Calculated properties

RPBE + harmonic transition-state theory on rescaled r²SCAN geometries and vibrations run on tungsten mononitride [Pm-3m, cubic], interstitial fluorine diffusion, at rest F takes a site of N and pushes that atom out, under 1 bar of F2, as if the solution stayed dilute and no compound formed (remark: not checked against measurements; the lowest interstitial has a host atom off its site, which may take a high barrier to reach; in the undisturbed crystal it would dissolve less, bind to vacancies much more strongly and perhaps move faster; a lower path may have been missed; reaching this path from the most stable site may cost more) finished: log10 of the permeability in atoms/(m s) (800 °C) = -0.2
r²SCAN + harmonic transition-state theory run on Ni2Si [Pnma], Br migration by the interstitial mechanism, at rest Br takes a site of Si and pushes that atom out, in the fastest direction, along [001], under 1 bar of Br2, as if the solution stayed dilute and no compound formed (remark: not checked against measurements; the whole cell distorts with the interstitial, so it may depend much on the cell's size; the small cell strains the interstitial, raising its energy; the small cell strains the saddle, raising its energy; the whole cell distorts at a saddle, so it may depend much on the cell's size; one saddle of the network is mostly a move of host atoms, with an assumed prefactor; an unconverged hop may be higher; a lower path may have been missed) finished: log10 of the permeability in atoms/(m s) (100 °C) = -97.7, log10 of the permeability in atoms/(m s) (400 °C) = -46.4, log10 of the permeability in atoms/(m s) (800 °C) = -22.6
RPBE + harmonic transition-state theory on rescaled r²SCAN geometries and vibrations run on RhSi [Pnma], Ar migration by the interstitial mechanism, at rest Ar takes a site of Si and pushes that atom out, in the fastest direction, along [010], under 1 bar of Ar, as if the solution stayed dilute and no compound formed (remark: not checked against measurements; the small cell strains the interstitial, raising its energy; the small cell strains the saddle, raising its energy; one saddle of the network is mostly a move of host atoms, with an assumed prefactor; a lower path may have been missed) finished: log10 of the permeability in atoms/(m s) (100 °C) = -127.9, log10 of the permeability in atoms/(m s) (400 °C) = -64.4, log10 of the permeability in atoms/(m s) (800 °C) = -34.8
r²SCAN + harmonic transition-state theory run on tantalum heminitride [P-31m, trigonal], interstitial bromine diffusion, in the fastest direction, within the (001) plane, under 1 bar of Br2, as if the solution stayed dilute and no compound formed (remark: not checked against measurements; the lowest interstitial has a host atom off its site, which may take a high barrier to reach; in the undisturbed crystal it would dissolve less, bind to vacancies more strongly and perhaps move faster; the small cell strains the interstitial, raising its energy; the small cell strains the saddle, raising its energy; reaching this path from the most stable site may cost more) finished: log10 of the permeability in atoms/(m s) (100 °C) = -95.6, log10 of the permeability in atoms/(m s) (400 °C) = -45.7, log10 of the permeability in atoms/(m s) (800 °C) = -22.5
r²SCAN+rVV10 + harmonic transition-state theory on rescaled r²SCAN geometries and vibrations run on TiAl3 [I4/mmm], Br migration by the interstitial mechanism, at rest Br takes a site of Al and pushes that atom out, in the fastest direction, within the (001) plane, under 1 bar of Br2, as if the solution stayed dilute and no compound formed (remark: not checked against measurements; one saddle of the network is mostly a move of host atoms, with an assumed prefactor) finished: log10 of the permeability in atoms/(m s) (100 °C) = -59.5, log10 of the permeability in atoms/(m s) (400 °C) = -25.4, log10 of the permeability in atoms/(m s) (800 °C) = -9.4
r²SCAN+rVV10 + harmonic transition-state theory on rescaled r²SCAN geometries and vibrations run on ruthenium monoaluminide [Pm-3m, cubic], interstitial bromine diffusion, under 1 bar of Br2, as if the solution stayed dilute and no compound formed (remark: not checked against measurements; the small cell strains the interstitial, raising its energy; the small cell strains the saddle, raising its energy) finished: log10 of the permeability in atoms/(m s) (100 °C) = -86.4, log10 of the permeability in atoms/(m s) (400 °C) = -40.1, log10 of the permeability in atoms/(m s) (800 °C) = -18.6
r²SCAN+rVV10 + harmonic transition-state theory on rescaled r²SCAN geometries and vibrations run on purple gold [Fm-3m, cubic], interstitial phosphorus diffusion, at rest P takes a site of Au and pushes that atom out, under 1 bar of P2, as if the solution stayed dilute and no compound formed (remark: not checked against measurements; the lowest interstitial has a host atom off its site, which may take a high barrier to reach; in the undisturbed crystal it would dissolve less, bind to vacancies more strongly and perhaps move faster; reaching this path from the most stable site may cost more) finished: log10 of the permeability in atoms/(m s) (100 °C) = -4.9, log10 of the permeability in atoms/(m s) (400 °C) = 5.5, log10 of the permeability in atoms/(m s) (800 °C) = 10.4
r²SCAN + harmonic transition-state theory on rescaled RPBE geometries and vibrations run on cobalt metal [P6_3/mmc, hexagonal], interstitial helium diffusion, ferromagnetic, in the fastest direction, along [001], under 1 bar of He, as if the solution stayed dilute and no compound formed (remark: not checked against measurements; rough, as the barrier is comparable to kT; this functional tends to overestimate metals' moments) finished: log10 of the permeability in atoms/(m s) (100 °C) = -47.7, log10 of the permeability in atoms/(m s) (400 °C) = -19.2, log10 of the permeability in atoms/(m s) (800 °C) = -6.0
r²SCAN+rVV10 + harmonic transition-state theory on rescaled r²SCAN geometries and vibrations run on vanadium disilicide [P6_222, hexagonal], interstitial oxygen diffusion, in the fastest direction, within the (001) plane, under 1 bar each of H2O and H2, as if the solution stayed dilute and no compound formed (remark: not checked against measurements; a lower path may have been missed) finished: log10 of the permeability in atoms/(m s) (100 °C) = -18.4, log10 of the permeability in atoms/(m s) (400 °C) = -1.4, log10 of the permeability in atoms/(m s) (800 °C) = 6.7
r²SCAN+rVV10 + harmonic transition-state theory on rescaled r²SCAN geometries and vibrations run on tungsten semicarbide [P-31m, trigonal], interstitial chlorine diffusion, in the fastest direction, within the (001) plane, under 1 bar of Cl2, as if the solution stayed dilute and no compound formed (remark: not checked against measurements; reaching this path from the most stable site may cost more) finished: log10 of the permeability in atoms/(m s) (100 °C) = -69.4, log10 of the permeability in atoms/(m s) (400 °C) = -30.9, log10 of the permeability in atoms/(m s) (800 °C) = -13.0
r²SCAN+rVV10 + harmonic transition-state theory on rescaled r²SCAN geometries and vibrations run on titanium disilicide [Cmcm, orthorhombic], interstitial bromine diffusion, at rest Br takes a site of Si and pushes that atom out, in the fastest direction, along [001], under 1 bar of Br2, as if the solution stayed dilute and no compound formed (remark: not checked against measurements; the lowest interstitial has a host atom off its site, which may take a high barrier to reach; the small cell strains the saddle, raising its energy; one hop wasn't confirmed by a DFT saddle, so a barrier may be higher; a lower path may have been missed; reaching this path from the most stable site may cost more) finished: log10 of the permeability in atoms/(m s) (100 °C) = -102.4, log10 of the permeability in atoms/(m s) (400 °C) = -49.0, log10 of the permeability in atoms/(m s) (800 °C) = -24.1
PBEsol + harmonic transition-state theory on rescaled r²SCAN geometries and vibrations run on tantalum monocarbide [Fm-3m, cubic], interstitial argon diffusion, at rest Ar takes a site of C and pushes that atom out, under 1 bar of Ar, as if the solution stayed dilute and no compound formed (remark: not checked against measurements; the small cell strains the interstitial, raising its energy; the small cell strains the saddle, raising its energy; a lower path may have been missed) finished: log10 of the permeability in atoms/(m s) (100 °C) = -219.3, log10 of the permeability in atoms/(m s) (400 °C) = -114.8, log10 of the permeability in atoms/(m s) (800 °C) = -66.3
RPBE + harmonic transition-state theory on rescaled r²SCAN geometries and vibrations run on hafnium diboride [P6/mmm, hexagonal], interstitial nitrogen diffusion, in the fastest direction, within the (001) plane, under 1 bar each of NH3 and H2, as if the solution stayed dilute and no compound formed (remark: not checked against measurements; a lower path may have been missed) finished: log10 of the permeability in atoms/(m s) (100 °C) = -53.0, log10 of the permeability in atoms/(m s) (400 °C) = -19.0, log10 of the permeability in atoms/(m s) (800 °C) = -3.1
r²SCAN + harmonic transition-state theory run on niobium disilicide [P6_222, hexagonal], interstitial oxygen diffusion, in the fastest direction, within the (001) plane, under 1 bar each of H2O and H2, as if the solution stayed dilute and no compound formed (remark: not checked against measurements; reaching this path from the most stable site may cost more) finished: log10 of the permeability in atoms/(m s) (100 °C) = -13.4, log10 of the permeability in atoms/(m s) (400 °C) = 1.3, log10 of the permeability in atoms/(m s) (800 °C) = 8.4
r²SCAN+rVV10 + harmonic transition-state theory on rescaled r²SCAN geometries and vibrations run on vanadium monocarbide [Fm-3m, cubic], interstitial oxygen diffusion, at rest O takes a site of C and pushes that atom out, under 1 bar each of H2O and H2, as if the solution stayed dilute and no compound formed (remark: not checked against measurements; run without spin, though r2SCAN would give the crystal moments; a lower path may have been missed) finished: log10 of the permeability in atoms/(m s) (100 °C) = -65.9, log10 of the permeability in atoms/(m s) (400 °C) = -27.4, log10 of the permeability in atoms/(m s) (800 °C) = -9.4
RPBE + harmonic transition-state theory on rescaled r²SCAN geometries and vibrations run on tungsten silicide [I4/mmm, tetragonal], interstitial sulfur diffusion, in the fastest direction, within the (001) plane, under 1 bar of S2, as if the solution stayed dilute and no compound formed (remark: not checked against measurements) finished: log10 of the permeability in atoms/(m s) (100 °C) = -81.5, log10 of the permeability in atoms/(m s) (400 °C) = -37.5, log10 of the permeability in atoms/(m s) (800 °C) = -17.1